First-principles data

formula; symmetry; system; theory; remark; result
(112̄0) ordered Ga₀.₄Al₀.₆P surface; R3m; 5.8 Å film; HSEsol; -; E_vac − E_CBM 4.97 eV
Cd6SSe2Te3; Pmm2; As substituting for Se, 1 in 4; mBEEF; doubtful: it includes the strain energy of another functional's geometry; substitutional energy 1.91 eV
NiPdAuZn; Pmmm; -; DFT (r2SCAN); doubtful: the cell and its end members may not have kept one structure; formation energy referenced to the P4/mmm phases of Ni₂AuZn and Pd₂AuZn 7.619 meV/atom
Ti₂V₄MoWSi₄; Cm; -; DFT (r2SCAN); -; "average distance d_avg from W to the 14 nearest atoms 2.823 Å; average distance d_avg from Mo to the 14 nearest atoms 2.823 Å"
FeIr₄Co₃; C2/m; substitutional ruthenium on the iridium site (Ru_{Ir}), 1 in 16; DFT (r2SCAN); doubtful: the cells may be in different spin or electronic states, so their differences needn't come from the stated change; net spin magnetization integrated over the cell 38.58 μ_B
(100) InGa₂P₃ surface; C2/m; 6.0 Å film; DFT (PBEsol); -; valence band maximum below the vacuum level 4.44 eV
N2SI2; P21/c; sheet, 1 layer; HSE06+D3(BJ); -; calculated bandgap energy 2.74 eV
NbCoAs; Pnma; -; vdW-DF2; -; density of electronic states g(E) within roughly 0.4 eV on either side of the Fermi level 0.756 states/eV per atom
L12 UAl₃; -; substitutional silicon on the aluminum site (Si_{Al}), 1 in 24; AM05+SOC; "not the ground state; doubtful"; net spin magnetization integrated over the cell 13.2 μ_B
TaRuAu; I4mm; (110) surface, 9.3 Å film; PET-OMAD-S (machine-learned potential); -; surface energy γ 1.94 J/m^2
Ga₄Al₂AsSb₅; Cm; -; PET-OMAD-S (machine-learned potential); -; average volume per atom 27.7 Å³/atom
hcp Fe; P63/mmc; Cu substituting for Fe, 1 in 36; DFT (PBEsol); doubtful; "cell parameter a 2.433 Å; lattice parameter c 3.870 Å; avg. dopant–NN distance (12 neighbors) 2.447 Å; atomic volume change ΔΩ/Ω_0 1.051 %"